crystal & space group & system & functional & formation energy (EF = Eg/2) [eV] \\
\hline
Cd1 Hg1 Te2 & Pmn2₁ & vacant Cd site, growth conditions giving the lowest defect formation energy & r2SCAN+rVV10 with HSE06 band edges & 1.09 \\